Simulation summary

formula  symmetry  case  method  result  measured
zinc-blende GaAs  F-43m  (110) surface  band alignment in G0W0 (on r²SCAN's bands)  ionization energy (G0W0) 5.74 eV; electron affinity χ at the G_0W_0 level 4.16 eV; height of the G0W0 conduction band minimum above the proton reduction level at pH 7 -0.14 eV; O₂/H₂O redox energy at pH 7 relative to the G0W0 quasiparticle VBM 0.48 eV; limiting driving force for water splitting at pH 7 on the most stable surface (G0W0) -0.14 eV  ionisation energy 5.5 eV (zinc blende, single crystal, (110) face, cleaved in UHV), electron affinity 4.07 eV (single crystal, (110) face, photoelectric threshold minus gap)
La5Ru19P12  P-62m  -  DFT-r2SCAN  shear modulus 91 GPa; modulus of elasticity 238 GPa  -
hexagonal Cu3In  No. 194  -  r²SCAN+rVV10  cell volume per atom 14 Å3/atom  -
monoclinic BaSr3Sn4O12  No. 6  -  DD-r²SCANH with spin-orbit coupling  theoretical band gap Eg 4.4 eV  -